{"compound": "molybdenum diphosphide", "space_group": "Cmc2_1", "system": "substitutional Li on the Mo site, 1 in 12", "method": "HSE06", "density of electronic states g(E) within roughly 0.4 eV on either side of the Fermi level [states/eV per atom]": 0.116}
{"compound": "Ca1 Ga1 In1 Mg5", "space_group": "C2/c", "method": "HSE06", "density of electronic states g(E) within roughly 0.4 eV on either side of the Fermi level [states/eV per atom]": 0.283}
{"compound": "YNb2Pd9", "space_group": "P4/mmm", "method": "rMS-RPBEl", "density of electronic states g(E) within roughly 0.4 eV on either side of the Fermi level [states/eV per atom]": 0.870}
{"compound": "Ba2CuN2", "space_group": "I4/mmm", "method": "PBEsol", "density of electronic states g(E) within roughly 0.4 eV on either side of the Fermi level [states/eV per atom]": 0.553}
{"compound": "In6NPSb4", "space_group": "Pmm2", "system": "neutral In vacancy (next to 2 P and 2 Sb), 24-atom cell", "method": "HSE06", "density of electronic states g(E) within roughly 0.4 eV on either side of the Fermi level [states/eV per atom]": 0.340}
{"compound": "Al8 Cu1 Ir1 Ni4 Pt2", "space_group": "C2/m", "method": "HSE06", "density of electronic states g(E) within roughly 0.4 eV on either side of the Fermi level [states/eV per atom]": 0.306, "mixing energy relative to IrPtNi2Al4 and CuPtNi2Al4 in the R-3m structure [meV atom⁻¹]": 2.936}
{"compound": "Ca1 O4 Y1", "space_group": "Cm", "method": "HSE12s", "density of electronic states g(E) within roughly 0.4 eV on either side of the Fermi level [states/eV per atom]": 0.359}
{"compound": "C4 N1 Zr5", "space_group": "C2/m", "system": "neutral vacant Zr site (site 1 of 3), 30-atom cell", "method": "HSE06", "density of electronic states g(E) within roughly 0.4 eV on either side of the Fermi level [states/eV per atom]": 0.251}
{"compound": "L12 TaCo3", "space_group": "Pm-3m", "system": "Al substituting for Ta, 1 in 8", "method": "r2SCAN+SOC", "density of electronic states g(E) within roughly 0.4 eV on either side of the Fermi level [states/eV per atom]": 0.898}
{"compound": "ditantalum silicide", "space_group": "I4/mcm", "system": "substitutional Mg on the Ta site, 1 in 16", "method": "N12", "density of electronic states g(E) within roughly 0.4 eV on either side of the Fermi level [states/eV per atom]": 0.574}
{"compound": "Hf4NbN4", "space_group": "I4/m", "system": "neutral Nb-on-Hf antisite, 36-atom cell", "method": "r2SCAN-L", "density of electronic states g(E) within roughly 0.4 eV on either side of the Fermi level [states/eV per atom]": 0.325}
{"compound": "MgPt6Pd", "space_group": "Fm-3m", "system": "Al substituting for Mg, 1 in 4", "method": "PBEsol", "density of electronic states g(E) within roughly 0.4 eV on either side of the Fermi level [states/eV per atom]": 0.973}
{"compound": "Pd4 Sn1", "space_group": "Fdd2", "method": "r2SCAN+SOC", "density of electronic states g(E) within roughly 0.4 eV on either side of the Fermi level [states/eV per atom]": 0.547}
{"compound": "nickel(II) selenide", "space_group": "P-3m1", "system": "neutral vacant Ni site, 36-atom cell", "method": "LDA", "density of electronic states g(E) within roughly 0.4 eV on either side of the Fermi level [states/eV per atom]": 0.891}
{"compound": "BaMgAl2Si", "space_group": "Imm2", "system": "neutral Al vacancy (4-fold site), 25-atom cell", "method": "r2SCAN+D3(BJ)-ATM", "density of electronic states g(E) within roughly 0.4 eV on either side of the Fermi level [states/eV per atom]": 0.308}
{"compound": "Cu1 In2 Ni2", "space_group": "P-3m1", "method": "r²SCAN", "density of electronic states g(E) within roughly 0.4 eV on either side of the Fermi level [states/eV per atom]": 0.557}